Calculated properties

orthorhombic ZrTi₂N (zirconium titanium nitride) (No. 65) / r²SCAN+rVV10 / near-Fermi-level density of states (DOS, window half-width ≈ 0.4 eV): 0.547 states/eV per atom
monoclinic Ta-Mo compound Ta₂Mo (No. 12), W dopant on a Mo site, sublattice concentration 1/12 / OFR2 / near-Fermi-level density of states (DOS, window half-width ≈ 0.4 eV): 0.871 states/eV per atom
tetragonal Mg-Sc-Hf compound MgSc₁₄Hf (No. 123), neutral Sc vacancy (site 5 of 5), 32-atom supercell / BEEF-vdW / near-Fermi-level density of states (DOS, window half-width ≈ 0.4 eV): 1.783 states/eV per atom
YRh2Pt (C2/m), Co substituting for Pt (site 1 of 2), 1 in 9 / HSE06 / near-Fermi-level density of states (DOS, window half-width ≈ 0.4 eV): 0.467 states/eV per atom / spin polarization around the Fermi energy: -1.57 % / total spin magnetic moment of the cell: 1.634 μB / largest atomic spin magnetic moment: 2.190 μB